DFT results

Compound	Symmetry	System	Theory	Remark	Result
P-6m2 TaN(11-20) deposited on P6<sub>3</sub>/mmc Ru(0001), fit 3	-	-	r²SCAN+rVV10	-	W<sub>sep</sub> 4.26 J m-2; smallest cross-interface atomic separation 2.07 Å; contact potential across the interface -0.503 eV
Im-3m V(100) deposited on P6<sub>3</sub>/mmc MgMoN<sub>2</sub>(10-12)	-	-	r²SCAN+rVV10	this method failed a lab check: work of separation	W<sub>sep</sub> 5.33 J m-2
I4/mmm Rb<sub>2</sub>HgO<sub>2</sub>(001) deposited on Fm-3m GeTe(100)	-	-	r²SCAN+rVV10	-	W<sub>sep</sub> 0.271 J m-2; smallest cross-interface atomic separation 3.75 Å; potential step due to the interface dipole -0.909 eV
P6<sub>3</sub>/mmc NbSe<sub>2</sub>(0001) contact to Immm LiC(112)	-	-	r²SCAN+rVV10 with HSE06 band edges	this method failed a lab check: a barrier's change between two metals on one substrate	E<sub>c</sub> − E<sub>F</sub> at the interface 3.09 eV; E<sub>F</sub> − E<sub>v</sub> at the interface 1.55 eV
Ta-ended Ta<sub>2</sub>AlC(0001) (211 MAX type) with a Bi(0001) overlayer	-	-	r²SCAN+rVV10	-	W<sub>sep</sub> 1.76 J m-2; work of adhesion (capped at twice the metal surface energy) 0.622 J m-2; angle of contact 0 degrees; interface spacing 2.47 Å
SrSn<sub>0.5</sub>Ti<sub>0.5</sub>O<sub>3</sub>–KTaO<sub>3</sub> heterointerface on GdScO<sub>3</sub>(001)	-	-	a dielectric-dependent hybrid + SOC	-	valence band offset E<sub>v</sub>(SrSn<sub>0.5</sub>Ti<sub>0.5</sub>O<sub>3</sub>) − E<sub>v</sub>(KTaO<sub>3</sub>) -0.115 eV; calculated bandgap of SrSn<sub>0.5</sub>Ti<sub>0.5</sub>O<sub>3</sub> 5.21 eV; calculated bandgap of KTaO<sub>3</sub> 3.80 eV
MgTi<sub>4</sub>N<sub>5</sub>	I4/m	partner: Cu(111), face: (0 0 1)	r²SCAN+rVV10	-	r2SCAN+rVV10 work of adhesion W<sub>ad</sub> with Cu(111) 1.67 J m-2; r2SCAN+rVV10 wetting ratio with Cu(111) 0.45; interface energy with Cu(111) (r2SCAN+rVV10) 1.90 J m-2
Mo0.5W0.5S2 on WSSe	-	-	r²SCAN+rVV10 with HSE06 band edges	this method failed a lab check: barrier for holes	valence band offset E<sub>v</sub>(WSSe) − E<sub>v</sub>(Mo<sub>0.5</sub>W<sub>0.5</sub>S<sub>2</sub>) 0.796 eV